{"compound": "Li4CuOsO6 (lithium copper osmium oxide)", "space_group": "C2", "method": "r²SCAN", "E_coh with spin-orbit coupling [eV per atom]": 4.57}
{"compound": "La6Cu6O17 (lanthanum copper oxide)", "space_group": "C2/m", "method": "r²SCAN", "oxygen 2p occupation number per atom": 4.8, "occupied O 2p band centre relative to EF [eV]": -2.59}
{"compound": "Mn2CoSi (manganese cobalt silicide)", "space_group": "Pmmm", "method": "r²SCAN", "interband part of Im ε(ω) at a photon energy of 0.5 eV": 29, "interband part of Im ε(ω) at a photon energy of 0.75 eV": 22, "interband part of Im ε(ω) at a photon energy of 1 eV": 20, "interband part of Im ε(ω) at a photon energy of 1.25 eV": 19, "interband part of Im ε(ω) at a photon energy of 1.5 eV": 20, "interband part of Im ε(ω) at a photon energy of 2 eV": 18}
{"compound": "ScAu3Al2 intermetallic", "space_group": "P6_3/mmc", "method": "r²SCAN", "Fermi-level DOS projected onto Sc 3d orbitals (per eV per Sc atom)": 0.62, "Fermi-level DOS projected onto Au 5d orbitals (per eV per Au atom)": 0.059, "Fermi-level DOS projected onto Al 3p orbitals (per eV per Al atom)": 0.25}